DFT results

Within r²SCAN, orthorhombic TaW2Mo in #44 is found to have a density of states within about 0.2 eV of the Fermi energy of 0.357 states/eV per atom and an avg. Fermi velocity vF of 8.074 10⁵ m/s.
cubic ZrV4W in #216 was studied in GAM, where its density of states within about 0.2 eV of the Fermi energy equals 1.825 states/eV per atom.
Within DFT-LDA, tetragonal Sc3Pt2Zn in #123 (remark: doubtful) is found to have a density of states within about 0.2 eV of the Fermi energy of 0.574 states/eV per atom.
Within r²SCAN+rVV10, tetragonal PtNi2Co3 in #123 is found to have a density of states within about 0.2 eV of the Fermi energy of 0.790 states/eV per atom, a spin polarisation near the Fermi level of -62.18 % and a max. atomic spin moment ms of 2.033 Bohr magnetons.
Within MS-PBEl, cubic ScCu2In in #225 (in the unit cell of GdCu2In) is found to have a density of states within about 0.2 eV of the Fermi energy of 0.402 states/eV per atom and an avg. Fermi velocity vF of 6.150 10⁵ m/s.
Within SG4, monoclinic Cu2CdGeSeTe3 in #8 (+0.75% isotropic strain within the (001) plane) is found to have a density of states within about 0.2 eV of the Fermi energy of 0.047 states/eV per atom, a strain energy of 0.495 meV/atom and an average in-plane stress (σxx + σyy)/2 (tensile > 0) of 0.431 GPa.
orthorhombic Y3HfN4 in #65 was studied in GGA-PBEsol, where its density of states within about 0.2 eV of the Fermi energy equals 0.140 states/eV per atom, its isotropic shear modulus μ (Hill approximation) equals 147.3 GPa, its Young's modulus (Voigt–Reuss–Hill average) equals 354.3 GPa, its Poisson's ratio from the Hill-averaged bulk and shear moduli equals 0.203, its longitudinal wave velocity of the polycrystalline aggregate equals 7.130 km/s and its transverse wave speed cT in a polycrystalline solid equals 4.354 km/s.
Within GAM, tetragonal RuPd2NiGe2 in #115 is found to have a density of states within about 0.2 eV of the Fermi energy of 0.871 states/eV per atom.
rhombohedral Y2SnN in #166 was studied in GGA-PBEsol, where its density of states within about 0.2 eV of the Fermi energy equals 0.276 states/eV per atom, its avg. Fermi velocity vF equals 6.226 10⁵ m/s, its isotropic shear modulus μ (Hill approximation) equals 60.34 GPa, its Young's modulus (Voigt–Reuss–Hill average) equals 150.7 GPa, its elastic constant C11 equals 184.9 GPa and its elastic constant C12 equals 49.97 GPa.
Within r²SCAN, orthorhombic Y2ZrNiCu2Al3 in #38 is found to have a density of states within about 0.2 eV of the Fermi energy of 0.723 states/eV per atom.
Within GGA-PBEsol, hexagonal CuAg3 in #187 is found to have a density of states within about 0.2 eV of the Fermi energy of 0.295 states/eV per atom, an isotropic shear modulus μ (Hill approximation) of 37.21 GPa, a Young's modulus (Voigt–Reuss–Hill average) of 101.5 GPa, an elastic constant C11 of 177.1 GPa, an elastic constant C12 of 110.6 GPa and an elastic constant C13 of 86.51 GPa.
Within OFR2, trigonal Zr4Ge2CN in #164 is found to have a density of states within about 0.2 eV of the Fermi energy of 0.384 states/eV per atom.
Within r²SCAN+SOC, CrCu3As2 in P-4m2 is found to have a density of states within about 0.2 eV of the Fermi energy of 0.460 states/eV per atom, a max. atomic spin moment ms of 2.856 Bohr magnetons and a maximum magnitude of the site-projected orbital moment of 0.028 Bohr magnetons.
cubic PdAl2 in #225 was studied in optPBE-vdW, where its density of states within about 0.2 eV of the Fermi energy equals 0.394 states/eV per atom and its avg. Fermi velocity vF equals 10.49 10⁵ m/s.
Within AM05+SOC, CuTaN2 in P4/mmm is found to have a density of states within about 0.2 eV of the Fermi energy of 0.409 states/eV per atom and an avg. Fermi velocity vF of 5.712 10⁵ m/s.
YNiAgZn in R3m was studied in GGA-PBEsol, where its density of states within about 0.2 eV of the Fermi energy equals 0.576 states/eV per atom, its avg. Fermi velocity vF equals 5.059 10⁵ m/s, its isotropic shear modulus μ (Hill approximation) equals 32.14 GPa, its Young's modulus (Voigt–Reuss–Hill average) equals 86.13 GPa, its elastic constant C11 equals 154.6 GPa and its elastic constant C12 equals 85.93 GPa.
hcp Ba in P63/mmc (started as Cmcm) was studied in DFT-LDA, where its density of states within about 0.2 eV of the Fermi energy equals 1.432 states/eV per atom and its E − E_bcc equals 7.49 meV/atom.
Within r²SCAN, rhombohedral Ti2PtN in #166 (in the unit cell of Ti2RhN) is found to have a density of states within about 0.2 eV of the Fermi energy of 0.519 states/eV per atom, an avg. Fermi velocity vF of 3.788 10⁵ m/s, a Drude ħω_p (rms average over x, y and z) of 4.481 eV, an in-plane Drude plasma frequency of 5.254 eV, a (ρλ)_avg over directions of 11.60 10⁻¹⁶ Ω m² and a ρ0λ within the basal plane of 8.394 10⁻¹⁶ Ω m².
Within DFT-LDA, ZrAgPdAl in I-4m2 (on the lattice of ZrRhPdAl) is found to have a density of states within about 0.2 eV of the Fermi energy of 0.463 states/eV per atom and an avg. Fermi velocity vF of 3.357 10⁵ m/s.
Within MS-PBEl, WRu4Al3 in I4/mmm (-2.25% uniaxial strain along [100], other dimensions held) is found to have a density of states within about 0.2 eV of the Fermi energy of 0.293 states/eV per atom.
tetragonal Mg4RhCu in #97 (+2.25% [110]/[001] shear strain) was studied in DFT-LDA, where its density of states within about 0.2 eV of the Fermi energy equals 0.246 states/eV per atom.
cubic LiCu2Ge in #225 (in the unit cell of LiAg2Ge) was studied in GGA-PBEsol, where its density of states within about 0.2 eV of the Fermi energy equals 0.278 states/eV per atom, its avg. Fermi velocity vF equals 9.085 10⁵ m/s, its elastic constant C11 equals 31.22 GPa, its elastic constant C12 equals 17.61 GPa and its elastic constant C44 equals -25.52 GPa.
Within HISS, tetragonal Mo3HfCN3 in #99 is found to have a density of states within about 0.2 eV of the Fermi energy of 0.458 states/eV per atom.
trigonal HfMoSi2C4 in #156 was studied in rev-vdW-DF2 (remark: doubtful: the average over energy may be far from the value at the Fermi level itself, and can even change the other way), where its density of states within about 0.2 eV of the Fermi energy equals 0.366 states/eV per atom.